Computed values

| Compound | Space group | System | Functional | Remark | Result |
|---|---|---|---|---|---|
| wurtzite AlN | P63mc | Ca on Al's site next to Hf on Al's site, charge 0, atom: N with 2 Al at 1.85 Å, 1 Hf at 1.98 Å and 1 Ca at 2.23 Å, 2.0 Å from the defect | PBEsol ΔSCF on r2SCAN geometries | such values missed their lab check | core-level N 1s binding-energy shift (relative to the perfect crystal) -0.43 eV |
| hydroxylated w-ZnO(0001) with a bridging OH coverage of 5.6 nm⁻² | - | N atom (bonded to 2 C and Hf, and to Zn of the surface; one of 2 alike) of intact adsorbed Hf(NMe2)4, surface concentration Γ = 0.92 nm⁻² | r2SCAN ΔSCF on r2SCAN+rVV10 geometries | not checked against measurements; the slab has an unscreened polarization field; a bond of the surface opens | core-level N 1s binding-energy shift (relative to N bonded to 2 C and Hf in gaseous Hf(NMe2)4) -1.70 eV; initial-state part of the N 1s shift (relative to N bonded to 2 C and Hf in gaseous Hf(NMe2)4) -0.51 eV; final-state (screening) part of the N 1s shift (relative to N bonded to 2 C and Hf in gaseous Hf(NMe2)4) -1.19 eV |
| α-cristobalite SiO$_2$(101) surface with 4.9 single silanol groups per nm² | - | N atom (in C8H14HfNO; bonded to 2 C and Hf) of the adsorbed product of the step O-Hf(C5H5)(NMe2)2* + MeOH → O-Hf(C5H5)(NMe2)(OMe)* + HNMe2 (earlier: HfCp(NMe2)3 binds at O-H and loses NMe2 as HNMe2), surface concentration Γ = 0.61 nm⁻² | r2SCAN ΔSCF on r2SCAN+rVV10 geometries | not checked against measurements; the product may have lower forms | core-level N 1s binding-energy shift (relative to N bonded to 2 C and Hf in gaseous HfCp(NMe2)3, a mean over 3 such atoms) 0.32 eV; initial-state part of the N 1s shift (relative to N bonded to 2 C and Hf in gaseous HfCp(NMe2)3, a mean over 3 such atoms) 0.80 eV; final-state (screening) part of the N 1s shift (relative to N bonded to 2 C and Hf in gaseous HfCp(NMe2)3, a mean over 3 such atoms) -0.48 eV |
| hydroxylated monoclinic HfO2(-111), with 2.3 terminal OH and 2.3 bridging OH per nm² | - | N atom (in C16H41HfN4; bonded to H, 2 C and Hf) of reacted Hf(NEt2)4 (turned into C16H41HfN4 (with H from the slab, on O)), coverage 0.57 per nm² | PBEsol ΔSCF on r2SCAN+rVV10 geometries | not checked against measurements; other products may be lower | core-level N 1s binding-energy shift (relative to N bonded to 2 C and Hf in gaseous Hf(NEt2)4) 1.62 eV |
| wurtzite GaN | P63mc | Mg on Ga's site next to interstitial Be, charge +1, atom: N with 1 Be at 1.66 Å, 3 Ga at 1.99 to 2.06 Å and 1 Mg at 2.11 Å, 1.7 Å from the defect | PBEsol ΔSCF on r2SCAN geometries | such values missed their lab check | core-level N 1s binding-energy shift (relative to the perfect crystal) 0.59 eV |
| bare amorphous InGaZnO4 | - | N atom (in C2H6N; bonded to 2 C, and to Ga of the surface) of reacted ZrCp(NMe2)3 (split into C9H17N2Zr (on O and Zn) and C2H6N (on Ga)), coverage 0.86 per nm² | PBEsol ΔSCF on r2SCAN+rVV10 geometries | not checked against measurements; one small patch, and a learned potential made the glass; other products may be lower | core-level N 1s binding-energy shift (relative to N bonded to 2 C and Zr in gaseous ZrCp(NMe2)3, a mean over 3 such atoms) 0.89 eV |
| Mo(110) (clean surface) | - | N atom (bonded to C and W, and to Mo of the surface; one of 2 alike) of intact adsorbed W(NtBu)2(NMe2)2, surface concentration Γ = 0.65 nm⁻² | PBEsol ΔSCF on r2SCAN+rVV10 geometries | not checked against measurements; partly dissociated, with a bond stretched by over 18%; at best metastable, as a reacted form is lower | core-level N 1s binding-energy shift (relative to N bonded to C and W in gaseous W(NtBu)2(NMe2)2, after adding the adsorbate-free surface's work function) -0.36 eV |
| Ge(100)-(2×1), with one H on each dimer atom | - | N atom (in C8H24N4Ta; bonded to 2 C and Ta; N-C 1.45 Å, N-Ta 1.97 Å; one of 3 alike) of the adsorbed product of the step Ge-H* + Ta(NMe2)5 → Ge-Ta(NMe2)4* + HNMe2, coverage 0.78 per nm² | HSE06 ΔSCF on r2SCAN+rVV10 geometries | not checked against measurements; the product may have lower forms | core-level N 1s binding-energy shift (relative to N bonded to 2 C and Ta in gaseous Ta(NMe2)5, a mean over 5 such atoms) 0.38 eV |
| Si$_3$N$_4$ film on the Si(001) substrate | - | N atom (bonded to 3 Si at 1.77 to 1.81 Å; 1.5 Å from the defect's centre; 1.9 Å into the Si from the interface) at a Si vacancy (charge 0; 2.5 Å into the Si from the interface) in a stack | PBEsol ΔSCF on HSE06 geometries | atoms' shifts narrowly missed their lab check; one small model of the interface; atoms move off their sites; includes this model's interface dipole | core-level N 1s binding-energy shift (relative to the mean line inside the amorphous Si3N4 without the defect) -0.26 eV; initial-state part of the N 1s shift (relative to the mean line inside the amorphous Si3N4 without the defect) 0.70 eV; final-state (screening) part of the N 1s shift (relative to the mean line inside the amorphous Si3N4 without the defect) -0.96 eV |
| β-Si3N4 | P63/m | Mg on Si's site next to Si on N's site, charge +3, on the N site with 3 Si at 1.73 to 1.74 Å, atom: N with 4 Si at 1.84 to 1.90 Å, 4.5 Å from the defect | r2SCAN ΔSCF | such values missed their lab check | core-level N 1s binding-energy shift (relative to the same site in the perfect crystal) 2.78 eV; core-level N 1s binding-energy shift (relative to the mean over N's sites in the perfect crystal) 2.88 eV; initial-state part of the N 1s shift (relative to the same site in the perfect crystal) 3.01 eV; final-state (screening) part of the N 1s shift (relative to the same site in the perfect crystal) -0.23 eV |